Formula  Symmetry  System  Theory  E_surf [J/m^2]
Cu3Sn (10-10) surface  P6_3/mmc  outermost layer Sn, subsurface Cu  DFT-r2SCAN  0.93
BaW2TeO9 (001) surface  P2_1  outermost layer O, subsurface Te  DFT-r2SCAN  0.50
post-perovskite magnesium metagermanate (001) surface  -  outermost layer half a layer of MgO, subsurface O  DFT-r2SCAN  1.32
Pt8Al21 (100) surface  I4_1/a  outermost layer half a layer of Al, subsurface Al and Al  DFT-r2SCAN  1.46
LaRhAsN (100) surface  P4/nmm  outermost layer LaRhAsN, subsurface LaRhAsN  DFT-r2SCAN  1.22
Ruddlesden-Popper Ba4Zr3S10 (100) surface  I4/mmm  outermost layer Ba4Zr3S10, subsurface Ba4Zr3S10  r2SCAN+rVV10  0.65
GdAlO3  Imma  (001) surface, ending in half a plane of O over O  DFT-r2SCAN  1.77
alpha-dysprosium (10-10) surface  -  outermost layer Dy, subsurface Dy  DFT-r2SCAN  1.10
Sr5SeS4 (010) surface  C2/m  outermost layer Sr5SeS4, subsurface Sr5SeS4  r2SCAN+rVV10  1.02
CaLa5In3 (10-11) surface  P-62m  outermost layer half a layer of LaIn, subsurface La  DFT-r2SCAN  0.91
Ba6In5N (0001) surface  R-3c  outermost layer half a layer of In, subsurface 3 Ba  DFT-r2SCAN  0.68
Mn5O8 (110) surface  C2/m  outermost layer O, subsurface O and Mn  r2SCAN+U  1.12
MgMo3S4 (100) surface  P-1  outermost layer Mg, subsurface S  DFT-r2SCAN  0.53
TmPt2Si2 (101) surface  I4/mmm  outermost layer half a layer of Tm, subsurface Pt  DFT-r2SCAN  1.41
La2Ni3  Cmce  (110) surface, ending in half a plane of Ni over LaNi  DFT-r2SCAN  1.06
Y2Ti3Si4  P21/c  (001) surface, ending in half a plane of Ti over Y  DFT-r2SCAN  1.77